Computed values

r2SCAN gives CaFe4Al8 [I4/mmm] a volume of 15 Å³ per atom.

r2SCANh gives CaMg7Zn24O32 [P1] a volume of 12 Å³ per atom.

r2SCAN+U predicts that Ca3InV4(PO4)8 [Cm] has a volume of 12 Å³ per atom.

r2SCAN predicts that AcPt2In [P63/mmc] has a volume of 24 Å³ per atom.

r2SCAN+U gives Gd3MoO7 [P212121] a volume of 13 Å³ per atom.

HSE06 gives Al15TiW8O48 [P312] a volume of 9 Å³ per atom.

r2SCAN predicts that NaFe6Ge6 [P6/mmm] has a volume of 14 Å³ per atom.

HSEsol predicts that Cs12Pb11GeBr24Cl12 [Cm] has a volume of 36 Å³ per atom.

r2SCAN+rVV10 predicts that Ag2HgGeTe4 [I-42m] has a volume of 32 Å³ per atom.

PBEsol predicts that NbPtGe [Pnma] has a volume of 16 Å³ per atom.

B3LYP gives Mg7Hg8CdO16 [C2/m] a volume of 14 Å³ per atom.

r2SCAN gives Zn2SeS [P-4m2] a volume of 21 Å³ per atom.